First-principles data

At the DFT (PBE) level, cubic CdS [F-43m] (+3% biaxial strain in the (111) plane, other dimensions held) shows an average distance from each atom to its closest neighbor of 2.605 Å, a minimum distance from S to its nearest neighbors of 2.605 Å and a longest S–X distance (X = first-shell neighbor) of 2.628 Å. At the DFT (PBEsol) level, trigonal Mg6S4TeSe [P3] (-3.6% biaxial strain in the (0001) plane, other dimensions held) shows an average distance from each atom to its closest neighbor of 2.421 Å, a minimum distance from Te to its nearest neighbors of 2.678 Å and a longest Te–X distance (X = first-shell neighbor) of 2.746 Å. At the DFT (PBEsol) level, monoclinic Ga4Al2PAs5 [Cm] (+3% biaxial strain in the (100) plane, other dimensions held) shows an average distance from each atom to its closest neighbor of 2.458 Å, a minimum distance from Al to its nearest neighbors of 2.401 Å and a longest Al–X distance (X = first-shell neighbor) of 2.511 Å. At the DFT (PBE) level, orthorhombic Ge2ZrO6 [Immm] (on the lattice of Hf2ZrO6) shows an average distance from each atom to its closest neighbor of 2.142 Å and a mean distance between the germanium site and the 8 closest atoms of 2.183 Å.